First-principles data

| Compound | Case | Theory | Remark | Result |
|---|---|---|---|---|
| clean C54-TiSi2(001) slab | surface Ti atom (bonded to 8 Si, and to Cl of the adsorbate; 0.1 Å above the adsorbate-free surface's top heavy atom; one of 2 alike) beside intact adsorbed MoOCl4, adsorbate coverage of 0.64 per nm² | RPBE ΔSCF on r²SCAN+rVV10 geometries | its lab check passed, but had no case like this; the thin slab distorts; the surface is metastable, as it has a lower form; partly dissociated, with a bond stretched by over 18%; its calibration, in a metal, may not carry over; at best metastable, as a reacted form is lower | Ti 2p3/2 binding energy (referenced to the Fermi level, calibrated to one measured line) 453.97 eV |
| pristine (110) facet of rutile-type TiO2 | surface Ti atom (bonded to 5 O, and to Cl of the adsorbate; 1.0 Å below the adsorbate-free surface's top heavy atom) beside reacted SiMe3Cl (split into C3H9Si (on O) and Cl (on Ti)), adsorbate coverage of 0.87 per nm² | PBEsol ΔSCF on r²SCAN+rVV10 geometries | its lab check passed, but had no case like this; its calibration, in a metal, may not carry over; other products may be lower; less sure, as electrons probably drifted into a level that the hole pulls down; less sure for a transition metal in a compound | binding energy E_b of the titanium 2p3/2 level with respect to the vacuum level of the surface without adsorbates (calibrated to one measured line) 463.49 eV |